First-principles data

We ran MS0 on a (110)-oriented surface of tetragonal Ta4Mo5 (#139) (d_slab = 20.3 Å) and found that its work function is 4.62 eV.
We ran r2SCAN on a (100)-cut slab of TiSiSb (slab thickness of about 9 Å, surface indexed in the ordered cell) and found that its work function is 4.32 eV.
We ran r2SCAN on a (110)-oriented surface of cubic VCrMnGe (#216) (d_slab = 6.1 Å) (remark: doubtful) and found that its work function is 4.66 eV.
When a (0001)-oriented surface of hexagonal NbSi2 (d_slab = 13.1 Å) is calculated with r2SCAN+rVV10, the work function is 4.11 eV. Experimentally, NbSi2 (P6222) has a work function of 4.34 eV.
We ran TM on a (010)-oriented surface of monoclinic Y5HfP6 (#12) (d_slab = 17.6 Å) and found that its work function is 3.25 eV.
We ran optB88-vdW on the (100) surface of BaIr2Sn2 (P4/nmm) (6.8 Å film) and found that its work function is 3.62 eV.
When a (110)-oriented surface of tetragonal Zr3Co2Cu (#123) (d_slab = 9.0 Å) is calculated with r2SCAN, the work function is 3.76 eV.
We ran PBEsol on the (100) surface of Ir3Co (Imm2) (8.1 Å film) and found that its work function is 4.97 eV.
When a (010)-cut slab of FePd5 (≈11 Å thick, Pd → Ni substitution at the outermost Pd sites) is calculated with r2SCAN, the work function is 4.50 eV.
We ran r2SCAN+SOC on a (11-20)-oriented surface of rhombohedral Sc3HfPd4 (#166) (d_slab = 11.6 Å) and found that its work function is 3.63 eV.
When the (110) surface of MgFeIr2 (Fm-3m) (8.5 Å film) is calculated with HSE06 (remark: doubtful), the work function is 4.33 eV.
When a (100)-oriented surface of tetragonal CaMnFeGe2 (#119) (d_slab = 3.9 Å) is calculated with PBEsol, the work function is 3.84 eV.
When a (10-10) film of TiV2 (about 13 Å thick, with Ta for the outermost V) is calculated with SOGGA, the work function is 4.00 eV.
We ran HSE06 on a (101)-oriented surface of tetragonal Nb4NiP (#124) (d_slab = 3.8 Å) and found that its work function is 3.94 eV.
We ran HSE12 on the (100) surface of CaPd2In7 (I4/mmm) (6.9 Å film) and found that its work function is 3.92 eV.
When a (001)-cut slab of NiCu (thickness ≈ 8 Å, indexed as {10-11} in the underlying hexagonal cell, Pt substituted for the outermost Cu) is calculated with r2SCAN (remark: doubtful: the cells may differ in a second way, such as a distortion that only some of them made, so their differences needn't come from the stated change), the work function is 5.46 eV.
When a (100)-oriented surface of tetragonal YCu2Si2 (#139) (d_slab = 3.9 Å) is calculated with LDA, the work function is 4.30 eV.
When a (11-20)-oriented surface of rhombohedral PtPdNi2 (#166) (d_slab = 6.7 Å) is calculated with HSE06 (remark: doubtful), the work function is 4.36 eV.
We ran HSE06 on the (11-20) surface of VTa2NbC4 (R-3m) (6.2 Å film) and found that its work function is 4.18 eV.
When a (11-20)-cut slab of La2PtPd (slab thickness ca. 8 Å, Miller indices {110} referred to the underlying cubic lattice) is calculated with SOGGA, the work function is 3.28 eV.
When a (10-10)-oriented surface of rhombohedral BaLaTe2 (#166) (d_slab = 4.0 Å) is calculated with HSE06, the work function is 2.71 eV.
When a (10-10)-oriented surface of trigonal Mn2Co3Ge (#164) (d_slab = 10.4 Å) is calculated with GAM, the work function is 4.13 eV.
We ran r2SCAN on a (010)-oriented surface of orthorhombic La3As2S (#71) (d_slab = 9.0 Å) and found that its work function is 2.81 eV.
We ran HSE06 on a (010)-cut slab of RuSnSe (slab thickness of about 9 Å, surface indexed in the ordered cell) and found that its work function is 4.59 eV.
When a (101)-oriented surface of tetragonal Nb2Co (#140) (d_slab = 3.8 Å) is calculated with HISS+SOC, the work function is 4.05 eV.
When a (110)-oriented surface of tetragonal Y5ScAl4 (#123) (d_slab = 5.0 Å) is calculated with WC, the work function is 2.44 eV.
When a (010)-oriented surface of orthorhombic Y6Rh5Cu (#65) (d_slab = 7.2 Å) is calculated with LDA, the work function is 3.29 eV.
We ran r2SCAN+rVV10 on a (100)-oriented surface of tetragonal ScRuCoP2 (#119) (d_slab = 3.8 Å) and found that its work function is 4.43 eV.
When a (110)-oriented surface of tetragonal CaYPt2 (#123) (d_slab = 4.9 Å) is calculated with MS-PBEl, the work function is 2.75 eV.
When a (100)-oriented surface of tetragonal Ti2Al3 (#139) (d_slab = 8.3 Å) is calculated with r2SCAN, the work function is 3.66 eV.
We ran r2SCAN on a (100)-oriented surface of tetragonal Hf4RuRh3 (#139) (d_slab = 6.8 Å) and found that its work function is 4.21 eV.
When the (001) surface of Ga2Al (P4/mmm) (6.1 Å film) is calculated with PBEsol+SOC, the work function is 4.53 eV.